Simulation summary

PBE+D3(BJ) predicts that MgCuZn4O6 in P3m1 (remark: doubtful) has a density of states N(E) averaged over approximately EF ± 0.4 eV of 0.244 states/eV per atom and a spin polarization ratio near the Fermi energy of -33.43 %.
DFT-PBEsol gives Hf2ZrC3 in I4/mmm a volume of 12.4 A^3/atom.
DFT-PBE predicts that Au5Sn in R32 (-1.5% biaxial strain in the (0001) plane) has a density of states N(E) averaged over approximately EF ± 0.2 eV of 0.248 states/eV per atom.
PBE+D3(BJ) predicts that SnSSe in P3m1 (+1.2% uniaxial strain along [1-100]) (remark: doubtful) has a directionally averaged hole effective mass (harmonic mean) of 0.691 m₀.
PW91 predicts that Sc3Y2N5 in I4/mmm (remark: doubtful: so small a gap may close between the k-points) has a calculated band gap Eg of 0.02 eV.
DFT-PBE gives Ni6BPb2 in P-62m a formation enthalpy of 0.06 eV per atom.
DFT-HSE06 predicts that a nanosheet of WHfS3Se (on the lattice of WMoS3Se) has a calculated band gap Eg of 0.00 eV.
DFT (LDA) gives wurtzite-stannite MgCu2SiSe4 (-3% uniaxial strain along [100]) a directionally averaged hole effective mass (harmonic mean) of 0.337 m₀.
r²SCAN+D3(BJ) gives Sb2S2Te in I41md a calculated minimum direct band gap of 1.690 eV.
DFT-PBE predicts that a nanosheet of Zr2PtS3Se3 has a VBM depth below vacuum of 5.62 eV.
DFT-r2SCAN gives hexagonal Pd2Si (+1.2% uniaxial strain along [1-100]) a density of states N(E) averaged over approximately EF ± 0.2 eV of 0.202 states/eV per atom, an energy relative to the unstrained structure of 0.582 meV per atom and a uniaxial stress (tension positive) of 1.133 GPa.
EAM (force field) gives CoAl5 in P4/mmm (remark: without LO-TO splitting) a highest phonon wavenumber at q = 0 (without LO–TO splitting) of 297 1/cm.
DFT-HSE06 predicts that VMoSe3S in P3m1 (at 2 GPa) has a net magnetic moment μ of 0.17 μB/atom.
DFT-PBEsol predicts that Sn5SeTe4 in I4/mmm has a ρ_calc of 6.514 g/cm^3, a ⟨dNN⟩ of 3.068 Å, a lattice parameter a of 4.403 Å, a lattice parameter c of 31.11 Å and a mean distance d_avg of the 6 nearest atoms from the Sn site of 3.114 Å.
DFT-r2SCAN predicts that a nanosheet of CuSe has a work function of 5.90 eV.
PET-OMat-S+D3(BJ) (machine-learned potential) gives K2PtC2 in P-3m1 (+1% biaxial strain in the (0001) plane) an energy relative to the unstrained structure of 0.941 meV per atom and an average in-plane normal stress (+ tensile, − compressive) of 0.624 GPa.